Calculated properties

Crystal  System  Theory  Remark  Bond distance R(O–Si) [Å]  r(O_surf–Al_ads) [Å]
(101)-oriented α-cristobalite SiO2 with a single-silanol surface concentration of 4.9 × 10¹⁴ cm⁻²  surface O atom (bonded to Si, and to Al of the adsorbate; 0.3 Å below the adsorbate-free surface's top heavy atom) beside the adsorbed product of the step O-AlMe(OiPr)* → O-AlHMe* + Me2C=O (earlier: AlMe2(OiPr) monomer binds at O-H and loses Me as CH4), adsorbed at a surface density of 0.61 × 10¹⁴ per cm²  r2SCAN+rVV10  the product may have lower forms  1.59  1.74